Computed values

At the PBEsol level, neutral v$_{Ge}$ (next to 1 Ge and 3 Sn) in Sn$_{2}$SiGe$_{3}$ (P3m1) (periodic cell with 24 atoms) (remark: doubtful) shows an electronic density of states near the Fermi level (within about 0.4 eV) of 0.276 states/eV per atom. When AlN (wurtzite, P63mc) is measured, the electron affinity is 1.9 eV (298 K). At the PBEsol level, the (110) facet of zinc-blende aluminum nitride (t$_{film}$ = 9.3 Å) shows an electron affinity of 3.21 eV. At the PBE level, Zn$_{2}$SiGeN$_{4}$ (P2$_{1}$) shows a Ge–neighbour distance averaged over the 4 closest atoms of 1.891 Å and a Si–neighbour distance averaged over the 4 closest atoms of 1.772 Å. According to PBE, the (11$\bar{2}$0) facet of LiNbO3-type zinc metastannate (R3c) (t$_{film}$ = 5.4 Å) has an electron affinity of 5.63 eV. According to r2SCAN+D3(BJ), the (11$\bar{2}$0) facet of ordered ZnS$_{0.5}$Se$_{0.5}$ (P3m1) (t$_{film}$ = 7.8 Å) has an electron affinity of 3.29 eV. According to GFN1-xTB (tight binding), NbMo$_{2}$S$_{3}$Se$_{3}$ (P3m1) has an electronic density of states near the Fermi level (within about 0.4 eV) of 0.377 states/eV per atom. At the PBE+D3(BJ) level, I substituting for S in 1T-HfS2 (P-3m1) (under +1.6% of biaxial strain in the (0001) plane, 1 in 18) shows a lattice parameter a of 3.656 Å, a cell length c of 5.892 Å, an average distance from the impurity site to the 3 nearest atoms of 2.941 Å and a change in cell volume per atom of 2.950 %. According to PBE, P$_{C}$ (next to 3 Hf and 1 Si) in HfSiC$_{2}$ (R3m) (3.85% P-doped, at a (0001) biaxial strain of +2.25% (ordered structure's axes)) has a lattice parameter a of 3.384 Å, a cell length c of 16.80 Å, an average distance from the impurity site to the 4 nearest atoms of 2.394 Å and a change in cell volume per atom of 1.239 %. According to PBE, In$_{Mg}$ (next to 1 S and 3 Se) in Mg$_{2}$Cd$_{4}$S$_{5}$Se (P3m1) (1 in every 6 substituted) has a lattice parameter a of 4.197 Å, a cell length c of 20.54 Å, an average distance from the impurity site to the 4 nearest atoms of 2.717 Å and a change in cell volume per atom of 1.657 %. At the PBEsol level, the (010) surface of Li2TaNbO6 (Amm2) (9.8 Å film) shows an electron affinity of 4.50 eV. At the r2SCAN level, the (110) facet of zinc-blende magnesium selenide (t$_{film}$ = 16.8 Å) shows a surface energy γ of 0.54 J m-2. According to r2SCAN, CuAu-ordered Al$_{0.5}$Ga$_{0.5}$As has an atomic volume of 22.9 Å³/atom. According to PBE, the (110) facet of TiVMnFe (P4mm) (t$_{film}$ = 4.1 Å) (remark: doubtful: it includes the strain energy of another functional's geometry) has a surface energy γ of 2.63 J m-2. At the MACE-MPA-0 (machine-learned potential) level, HfZrTi2O8 (P422) shows a ΔE$_{f}$ of -3.36 eV/atom. At the SevenNet-0 (machine-learned potential) level, the (110) surface of diamond cubic Si (Fd-3m) (3.8 Å film, hydrogen-capped) shows a γ (relative to bulk and molecular H$_{2}$) of -0.042 J m-2. According to r2SCAN+D4, the (10$\bar{1}$0) facet of wurtzite magnesium telluride (t$_{film}$ = 7.9 Å) has an electron affinity of 2.96 eV. According to MACE-MPA-0 (machine-learned potential), TiWO4 (Pc) has a Hill-averaged shear modulus G$_{H}$ of 52.19 GPa, a Hill Young's modulus E$_{H}$ of 138.5 GPa, a maximum phonon frequency at Γ (simulation cell) of 601.1 1/cm, a VRH Poisson's ratio of 0.327, a v$_{L}$ (polycrystal) of 5.177 km s⁻¹ and a transverse elastic wave velocity in the polycrystal of 2.624 km s⁻¹. According to SevenNet-l3i5 (machine-learned potential), neutral v$_{N}$ (site 1 of 8) in Sn$_{2}$GeSi$_{3}$N$_{8}$ (Pm) (28-atom supercell, referenced to the pure elements) has a formation energy of 2.88 eV. According to PBEsol, the (11-20) surface of In2PSb (R3m) (8.9 Å film) has a surface energy γ of 0.47 J m-2. According to HSE06, P$_{S}$ in ordered CdS$_{0.5}$Se$_{0.5}$ (P3m1) (1 in every 9 substituted) has a computed largest gap near E$_{F}$ of 1.271 eV, a total magnetic moment per cell of 1 Bohr magnetons and a largest on-site spin moment of 0.153 Bohr magnetons. At the PBE+D3 level, Mg$_{2}$ZnCl$_{6}$ (C2/m) (remark: doubtful: it includes the strain energy of another functional's geometry) shows a ΔE$_{f}$ of -1.69 eV/atom. According to MACE-MPA-0 (machine-learned potential), Bi$_{Hf}$ in HfTiBN (R3m) (1 in every 7 substituted) has a substitutional energy of 5.62 eV. According to PBE, Li$_{4}$GeSiS$_{6}$ (Cm) has a directional harmonic mean hole mass ⟨1/m$_{h}$*⟩⁻¹ of 1.825 m_0. At the PBE level, ordered ReSi$_{0.5}$Ge$_{0.5}$ (P2$_{1}$) shows a lattice parameter a of 4.863 Å, a b of 4.866 Å, a cell length c of 4.875 Å, a D$_{calc}$ of 13.62 g/cm^3, an average nearest-neighbor distance of 2.441 Å and a lattice parameter β (conventional cell) of 90.88 degrees.